crystal; symmetry; system; method; remark; result
La2TiZnAs2O2; #115; uniaxial strain ε = -1.5% along [100]; DFT-HSE06; -; theoretical bandgap 0.00 eV
ordered Si0.5Ge0.5S2; #164; -; DD-r²SCANH; -; theoretical bandgap 1.52 eV
CdHg2S2Se; #160; -0.75% equibiaxial strain in (0001); DFT-HSE06; -; atomic volume 26.8 Å^3/atom
V2WN3; #143; -; rev-vdW-DF2; -; N(E) within ~0.4 eV of EF 0.618 states/eV per atom
NaCrHfTe4; #8; ferromagnetic (001) sheets with alternating magnetization; HISS; doubtful: it includes the strain energy of another functional's geometry; ΔE vs. ferromagnetic start -14.61 meV per Cr atom
SnBrI; #62; +1% equibiaxial strain in (001); DFT-HSE06; -; theoretical bandgap 3.01 eV
Na2InBiI6; #146; -; LDA (VWN); doubtful; average electron effective mass 0.60 mₑ
PbCd2SSe2; #44; -; vdW-DF2; -; atomic volume 33.8 Å^3/atom
MnAl2Ge; #63; +3% equibiaxial strain in (010); PET-OMat-S (machine-learned potential); doubtful: it relaxed to a cell whose proportions differ from the given one's by over 8%; atomic volume 15.2 Å^3/atom
TiZrPtS6; #156; external pressure of 3 GPa; r²SCAN+D3(BJ); -; volumetric change -6.321 %
SrBiFeNbO6; #146; -0.75% equibiaxial strain in (0001); PBEsol+DMFT; -; "highest long-lived on-site d-electron moment in the paramagnetic (PM) phase 3.822 Bohr magnetons; largest instantaneous d-shell moment m_inst 3.848 Bohr magnetons"
NbVFe6; #187; -; DFT-PBEsol; -; "N(E) within ~0.2 eV of EF 1.390 states/eV per atom; spin polarisation near the Fermi level -34.95 %; largest on-site spin moment 0.837 Bohr magnetons"
K4InBrCl4; Cm; -2.4% biaxial strain in the (001) plane; DFT-PBEsol; -; atomic volume 30.3 Å^3/atom
Rb2LaReN4; #82; external pressure of 1 GPa; DFT-PBEsol; -; theoretical minimum direct band gap 1.934 eV
NbW3S3Se5; P3m1; at 1 GPa; r²SCAN+D3(BJ); -; N(E) within ~0.4 eV of EF 0.214 states/eV per atom
PuF3; #194; -; DFT (LDA); -; magnetic moment per atom 1.25 μB per atom